DFT results

compound	case	method	remark	log10 k_fwd (k_fwd in s⁻¹, adsorbed reactant) at 250 °C
methylated a-SiO2 representing SiOCH, with surface densities of 2.8 nm⁻² for Si-CH3 and 1.4 nm⁻² for OH	reaction [CH3O3S]* + Ru(EtCp)2 → EtCp* + [CH3O3S]Ru(EtCp) (Ru(EtCp)2 = bis(ethylcyclopentadienyl)ruthenium) at a full inhibitor layer of methanesulfonic acid (bound by MeSO3H + OH* → CH3SO3* + H2O; 0.7 per nm²), 1.45 nm² surface unit cell, gas-phase pressure of 10 Pa	transition-state theory on HSE06-D3(BJ)//r2SCAN+rVV10	not checked against measurements; a higher saddle may lie on the way; from a constrained structure, not a true saddle; one patch of a glass that a learned potential made; the slab may have a lower form; with estimated vibrations	-27.5
a-Si3N4 (4.3 NH2/nm², 4.3 NH/nm²) after the reaction N-H* + MoOF4 → N-MoOF3* + HF	reaction MoOF3* + H2 → MoHF3(OH)*, 1.16 nm² surface unit cell, gas-phase pressure of 10 Pa	transition-state theory on optB88-vdW//r2SCAN+rVV10	not checked against measurements; its edge-sharing tetrahedra may be unusually reactive; one patch of a glass that a learned potential made; the slab has a lower form; with estimated vibrations	-10.1
bare TiN(100) surface	reaction Ru(dmbd)(CO)3 → Ru(CO)3* + dmbd* (Ru(dmbd)(CO)3 = tricarbonyl(2,3-dimethylbutadiene)ruthenium) at a full inhibitor layer of butanethiol (bound by BuSH → C4H9S* + ½ H2; 5.6 per nm²), 1.78 nm² surface unit cell, gas-phase pressure of 10 Pa	transition-state theory on optB88-vdW//r2SCAN+rVV10	not checked against measurements; from a constrained structure, not a true saddle; its electronic state is in doubt; the inhibitors move aside, over an unknown barrier; the reference layer relaxed to a lower form; with estimated vibrations	-50.9
a-HfO2 slab with 6.7 surface OH per nm²	reaction Hf(NEtMe)4 → HfC12H32N4(H)* (in which the surface's O-H bond parts, with what it took from the surface in brackets; Hf(NEtMe)4 = tetrakis(ethylmethylamido)hafnium) at a full inhibitor layer of butylphosphonic acid (bound by BuPO3H2 + OH* → PC4H10O3* + H2O; 3.3 per nm²), 1.19 nm² surface unit cell, gas-phase pressure of 10 Pa	transition-state theory on ωB97M-V//r2SCAN+rVV10	not checked against measurements; an unconfirmed saddle; one patch of a glass that a learned potential made; with estimated vibrations	-5.1